First-principles data

r²SCAN-D4/SMD//B3LYP-D4 with no outer waters predicts that the reaction [TiO(HPO4)(H2O)4] + H3PO4 ⇌ [TiO(H2PO4)2(H2O)3] + H2O in aqueous solution (ligand, in any protonation state: phosphate) (remark: not checked against measurements, and ωB97M-V/SMD's mean absolute error on binding constants is 8.1 log units) has a log10 of the equilibrium constant at 25 °C of 9.2.
LAK on r²SCAN geometries gives an In atom (bonded to 5 O; 3.41 Å from the defect) at interstitial H (charge +1; as a hydroxyl; nearest metals In at 2.4 Å, In at 2.8 Å, Zn at 2.8 Å, In at 2.8 Å and In at 2.9 Å) in a-In–Ga–Zn–O with cation ratio In:Ga:Zn = 3:1:1 (remark: such values missed their lab check, which had only other elements; a learned potential made the glass) a quadrupole coupling C_Q of ¹¹⁵In of -82 MHz.
transition-state theory with Eckart tunneling on ωB97M-V//ωB97X-D3(BJ) gives SiF4 + Al(C2H5)3 → SiF3CH2CH3 + Al(C2H5)2F (gas-phase ligand exchange) (remark: not checked against measurements) a log10 of the rate constant in cm³ molecule⁻¹ s⁻¹ (100 °C, high-pressure limit) of -19.6, a log10 of the rate constant in cm³ molecule⁻¹ s⁻¹ (200 °C, high-pressure limit) of -18.7, a log10 of the rate constant in cm³ molecule⁻¹ s⁻¹ (300 °C, high-pressure limit) of -18.0 and a log10 of the rate constant in cm³ molecule⁻¹ s⁻¹ (400 °C, high-pressure limit) of -17.6.
LAK on r²SCAN geometries gives a Zn atom (bonded to 4 O; 3.73 Å from the defect) at an O vacancy (charge 0; the missing O was bonded to 1 In, 1 Ga and 2 Zn; nearest metals Ga at 1.5 Å, In at 1.9 Å, Zn at 2.4 Å, Zn at 2.5 Å and Zn at 3.6 Å) in reduced-density amorphous InGaZnO4 (ρ = 5.24 g cm⁻³) (remark: such values missed their lab check; a learned potential made the glass) a quadrupole coupling C_Q of ⁶⁷Zn of -24.6 MHz.
transition-state theory on ωB97M-V//r²SCAN+rVV10 predicts that the reaction O-H* + Ru(EtCp)2 → O-Ru(EtCp)* + EtCpH (Ru(EtCp)2 = bis(ethylcyclopentadienyl)ruthenium) at a full inhibitor layer of acetylacetone (enol) (bound by Hacac + OH* → C5H7O2* + H2O; 3.3 per nm²) on a-HfO2 slab with 6.7 surface OH per nm² (cell footprint 1.19 nm², gas pressure set to 10 Pa) (remark: not checked against measurements; a surface atom is drawn up, over an unknown barrier; one patch of a glass that a learned potential made; with estimated vibrations) has a Arrhenius activation energy of desorption of the gaseous product (250 °C) of 0.67 eV and a log10 of the rate constant of desorption of the gaseous product in s⁻¹ (250 °C) of 12.3.
optB88-vdW//rev-vdW-DF2 predicts that the reaction Ru(tmm)(CO)3* → Ru(tmm)(CO)2* + CO* on Ru(10-15) (tmm: trimethylenemethane) (remark: the same calculation in rev-vdW-DF2 missed its lab check; an earlier saddle may be higher; it probably has a faster way to split; the saddle is mainly another motion than the bond's breaking) has an activation barrier from the adsorbed reactant of 0.16 eV and an energy of the transition state relative to the gas-phase reactant of -4.43 eV.
r²SCAN+rVV10 predicts that a short-circuited metal-ferroelectric-metal capacitor of P4mm KNbO3(001) with VO2-terminated SrVO3(001) as the metal (17-cation-layer film, KO termination, SrVO3 (cubic perovskite) strained to the film lattice, abrupt monodomain model) (remark: this method missed its lab check; sensitive to the k-mesh; sensitive to spin; carriers spilled into the film in r2SCAN+rVV10, so barriers and fields reflect a pinned band edge, not the interface; includes any change in the interface's bonding) has a change in the electron barrier on polarization switching (pointing away from the electrode minus toward it) of 0.22 eV, a change in the electron barrier on polarization switching (pointing away from the electrode minus toward it, scaled to a thick film) of 0.24 eV and an effective screening length of 0.028 Å.
HISS gives the Zn vacancy (V(Zn)) in wurtzite ZnO (total magnetic moment 3 μB for q = +1 and 2 μB for q = 0) (remark: from an extrapolated curve; such barriers missed their lab check, and real ones can be far lower) a classical capture barrier from the configuration-coordinate curves (electron capture at charge +1) of 0.46 eV.
r²SCAN + a Boltzmann size-effect model predicts that D0a MoNi3 ((100) top surface, current along [001], single crystal, fully diffuse surfaces, setting with a < b) (remark: not checked against measurements; its bulk resistivity comes from a calculation that missed its lab check) has a square-wire resistivity at 295 K (5 nm wide) of 142 μΩ cm, a square-wire resistivity at 295 K (10 nm wide) of 97.2 μΩ cm and a square-wire resistivity at 295 K (20 nm wide) of 75.8 μΩ cm.
ωB97M-V//r²SCAN+rVV10 predicts that butanethiol adsorbed on (101) surface of α-cristobalite SiO2 with an areal chlorine density of 4.9 nm⁻² (surface cell area 1.63 nm²) (remark: not checked against measurements) has a molecular adsorption energy (negative if bound) of -0.48 eV.
r²SCAN ΔSCF on r²SCAN+rVV10 geometries predicts that a C atom (bonded to 3 H and C) of intact adsorbed BuSH on clean Si(100)-p(2×2) with buckled dimers (coverage 0.85 × 10¹⁴ cm⁻²) (remark: its lab check passed, but had no case like this) has a core-level C 1s binding energy (from the vacuum level of the adsorbate-free surface, calibrated to one measured line) of 289.77 eV.
r²SCAN+rVV10 gives Mo(C6H6)2 adsorbed on a full inhibitor layer of bis(dimethylamino)dimethylsilane (bound by SiMe2(NMe2)2 → SiC6H17N2* + ½ H2; 2.0 per nm²) on clean Mo(110) (surface cell area 1.54 nm²) (remark: not checked against measurements; a structure isn't fully relaxed) a molecular adsorption energy (negative if bound) of -0.69 eV.
r²SCAN ΔSCF on r²SCAN+rVV10 geometries predicts that an N atom (bonded to 2 C, and to Ir of the surface) of intact adsorbed pyridine on clean Ir(111) (coverage 0.98 × 10¹⁴ cm⁻²) (remark: its lab check passed, but had no case like this) has a core-level N 1s binding energy (from the Fermi level, calibrated to one measured line) of 397.71 eV.
B2GP-PLYP-D3(BJ)//ωB97X-D3(BJ) predicts that the gas-phase dissociation InCl2(NC4H8) → InCl(NC4H8) + Cl (ligand: pyrrolidino) (remark: not checked against measurements) has a bond dissociation energy at 0 K of 3.56 eV.
r²SCAN+rVV10 predicts that Ti-doped m-Hf0.5Zr0.5O2 (P21/c), 12.5 cat% Ti (Hf14Zr14Ti4O64 SQS supercell, one configuration, matched to the polar phase's (001) plane at 0% biaxial strain, own lowest-energy orientation) has an effective coordination number of Ti of 6.0, a mean bond length of Ti of 2.019 Å, an effective coordination number of Hf of 6.8, a mean bond length of Hf of 2.125 Å, an effective coordination number of Zr of 6.7 and a mean bond length of Zr of 2.135 Å.
PBEsol on HSE06 geometries predicts that interstitial Fe in 4H-SiC (P63mc) (4H polytype, charge 0, spin 1, about C3v symmetry, nucleus: Si with 4 C at 1.87 to 1.94 Å and 1 Fe at 2.33 Å, 2.33 Å from the atom with the most spin, mean of 3 alike) (remark: the isotropic part lacks core polarization) has an isotropic ²⁹Si hyperfine coupling a of 0.59 MHz and an axial ²⁹Si hyperfine coupling b (A∥ = a + 2b) of -1.53 MHz.
r²SCAN ΔSCF predicts that a Hf atom (bonded to 7 O at 2.09 to 2.27 Å; 2.3 Å from the defect's centre; 2.8 Å into the orthorhombic Hf0.5Zr0.5O2 from the electrode's outer plane that the polarization points away from) at an O vacancy (3.9 Å into the orthorhombic Hf0.5Zr0.5O2 from the electrode's outer plane that the polarization points away from) in a stack of orthorhombic Hf0.5Zr0.5O2 capacitor with W(001) electrodes and 6.0 excess oxygen atoms per nm² (remark: atoms' shifts narrowly missed their lab check; one small model of the interface; the stack has a lower, rebuilt form; includes a wider rearrangement of the stack; a final state screened by an electron from the metal, up to 1 eV under the poorly screened one; the oxide's binding energies are probably too high) has a difference of the Hf 4f binding energy from that of gaseous HfF4 (the solid's counted from the Fermi level, and the gas's from the vacuum level) of -8.61 eV.
HSE06 predicts that interstitial H near the interface between nitrided SiO2 and the polar faces of 4H-SiC (2.1 Å into the 4H-SiC from interface 2, the C face, (000-1), of 4H-SiC against nitrided SiO2, bonded to 1 C at charge +1, bonded to 1 C at charge -1) (remark: one site in one model; this method missed its lab check) has a vertical level above valence band of 4H-SiC (charge 0 to -1) of 2.06 eV, a relaxation energy after the vertical transition (charge 0 to -1) of 0.50 eV, a vertical level above valence band of 4H-SiC (charge -1 to 0) of 1.05 eV, a relaxation energy after the vertical transition (charge -1 to 0) of 0.51 eV and a mass-weighted displacement ΔQ between the charge states (0/-1) of 1.2 amu^½ Å.
r²SCAN with spin–orbit coupling predicts that LaPdIn2 (Cmcm) (r2SCAN-relaxed structure, a < c < b) has a ballistic conductance per area (across the (111) plane) of 0.415 ×10¹⁵ S/m².
r²SCAN on r²SCAN+rVV10 geometries gives a C atom (bonded to 3 F, and to Cu of the surface) of intact adsorbed CF3 on clean Cu(111) (coverage 1.14 × 10¹⁴ cm⁻²) a Bader charge of C (ground state) of 1.57 e, a Bader charge of C (with the core hole, counting its charge) of 0.87 e and an adsorbate's gain of Bader electrons with the core hole (which overstates the charge transfer) of 0.58.
PBE0-D3(BJ)//ωB97X-D3(BJ) predicts that gaseous OsOF (name: fluorooxoosmium) (remark: not checked against measurements) has a vertical ionization energy of 9.50 eV, a vertical electron affinity of 2.64 eV, an adiabatic electron affinity of 2.67 eV and an anion vertical detachment energy of 2.73 eV.
HSE06 on r²SCAN geometries gives an O atom (bonded to 2 In and 2 Zn at 1.91 to 2.22 Å) in a-In–Ga–Zn–O with cation ratio In:Ga:Zn = 2:1:2 (no defects, quench #3) (remark: such values missed their lab check; a learned potential made the glass) a quadrupole coupling C_Q of ¹⁷O of 2.47 MHz.
r2SCAN predicts that the Σ9 (114)[1-10] symmetric tilt grain boundary in rock-salt TiN has a shortest N-N distance of 2.84 Å, a shortest N-Ti distance of 1.87 Å and a shortest Ti-Ti distance of 2.85 Å.
RPBE//rev-vdW-DF2 predicts that the surface reaction AlHF_ads → AlF_ads + H_ads on CoAl(110), Al/Co termination (remark: this method puts whole depositions too far uphill) has a reaction energy (each species adsorbed separately) of -0.15 eV.
a collision-limit estimate on ωB97M(2)//PBE0-D3(BJ) predicts that the gas-phase reaction B(NHMe)3 → B(NHMe)2 + NHMe (remark: not checked against measurements) has a log10 of an upper bound on the high-pressure rate constant in s⁻¹ (200 °C) of -34.8, a log10 of an upper bound on the high-pressure rate constant in s⁻¹ (300 °C) of -25.3 and a log10 of an upper bound on the high-pressure rate constant in s⁻¹ (400 °C) of -18.6.
ωB97M-V//ωB97X-D3(BJ) predicts that gaseous WCp2H (name: bis(cyclopentadienyl)hydridotungsten) has a change in the cation's energy on relaxing from the neutral's geometry of -0.19 eV and a change in the anion's energy on relaxing from the neutral's geometry of -0.06 eV.
rev-vdW-DF2//r²SCAN+rVV10 gives the reaction O-H* + HfCl4 → O-HfCl3* + HCl (first ligand exchange) on hydroxylated rutile SnO2(110) with 4.7 on-top OH and 4.7 bridging OH per square nanometre (1.29 nm² supercell) (remark: not checked against measurements; a more strongly bound state lies off this path; sensitive to the slab's thickness) an adsorption energy before reaction (negative if bound) of -1.29 eV.
ωB97M-V//ωB97X-D3(BJ) predicts that MoCl4 + Si2H6 → MoHCl3 + SiH3SiH2Cl (gas-phase ligand exchange) (remark: not checked against measurements) has a reaction enthalpy at 298 K of 12.3 kJ/mol, a Gibbs energy of reaction at 100 °C and 1 bar of 1.6 kJ/mol, a Gibbs energy of reaction at 200 °C and 1 bar of -1.6 kJ/mol, a Gibbs energy of reaction at 300 °C and 1 bar of -4.8 kJ/mol and a Gibbs energy of reaction at 400 °C and 1 bar of -8.0 kJ/mol.
RPBE//r²SCAN+rVV10 predicts that the etch step (*Ge)2(*GeH)GeF + H2O(g) → (*Ge)(*GeH)GeF(OH) + *GeH (H2O breaking the Ge-Ge back bond) on H-terminated Ge(100)-(2×1) (one H per dimer atom) (cell area 1.28 nm²) (remark: r2SCAN+rVV10 missed its lab check on barriers) has an activation barrier (from the adsorbed state) of 1.70 eV, a transition-state energy (relative to the separated reactants) of 1.64 eV and a reverse barrier of 0.86 eV.
r2SCAN predicts that an In atom (bonded to 5 O; 3.48 Å from the defect) at an O vacancy holding one H (charge +1; as H on metal; the missing O was bonded to 3 In and 1 Ga; nearest metals In at 2.2 Å, In at 2.3 Å, Zn at 2.8 Å, In at 2.8 Å and Ga at 3.3 Å) in a-In–Ga–Zn–O with cation ratio In:Ga:Zn = 4:1:1 (remark: such values missed their lab check, which had only other elements; a learned potential made the glass) has a quadrupole coupling C_Q of ¹¹⁵In of 212 MHz and a field-gradient asymmetry η of 0.81.
rev-vdW-DF2 predicts that the TS for inward diffusion of Cl at Si-terminated NiSi2(111) (2.0 Cl atoms per nm², between the lowest-energy surface and subsurface (depth ≤ 2.58 Å) sites) (remark: rough, as the saddle is mainly a motion of other atoms; the saddle leads to a state with a displaced host atom) has a vibrational frequency of Cl in the fixed host (lower of two modes across the path) of 223 cm⁻¹ and a vibrational frequency of Cl in the fixed host (higher of two modes across the path) of 337 cm⁻¹.
PBEsol predicts that fluorite-type NbH2 (Fm-3m) (r²SCAN geometry) has a mean Fermi velocity of 5.85 ×10⁵ m/s.